Computed values

hybrid DFT (HSE06) run on Pt3TeS2Se3, sheet finished: calculated largest gap near EF = 1.926 eV, calculated energy separation between the highest filled and lowest empty states = 1.926 eV
DFT (r2SCAN) run on tetragonal W3B2(101) in #127, 9.7 Å thin film finished: average DOS within approximately ±0.2 eV of the Fermi level = 0.526 states/eV per atom
MGGAC run on CoPtNi2Al4 in I4/mmm, In substituting for Al, 1 in 16 finished: average DOS within approximately ±0.4 eV of the Fermi level = 0.312 states/eV per atom, spin polarisation in the vicinity of the Fermi level = -4.13 %, net magnetic moment of the simulation cell (spin only) = 7.261 μB, largest local magnetic moment (spin contribution) = 1.485 μB
WC run on trigonal Mg2CdHgSe4 in #156, In_Cd, 1 out of 4 (remark: doubtful: it includes the strain energy of another functional's geometry) finished: ΔE_sub = 0.69 eV
optB88-vdW run on trigonal RbGaPH in #156 finished: calculated largest gap near EF = 1.391 eV, calculated energy separation between the highest filled and lowest empty states = 1.391 eV
hybrid DFT (HSE06) run on triclinic SrV4O10 in #2, Pt_V (site 3 of 4), 1 out of 8 (remark: doubtful) finished: calculated largest gap near EF = 1.823 eV
hybrid DFT (HSE06) run on trigonal La3NiAl5 in #157 finished: average DOS within approximately ±0.4 eV of the Fermi level = 0.430 states/eV per atom
DFT-PBEsol run on Fe2P-type Pt2Ge in P-62m, Mg substituting for Ge (site 1 of 2), 16.7% Mg (remark: doubtful) finished: lattice constant a = 6.733 Å, cell parameter along the c axis = 3.506 Å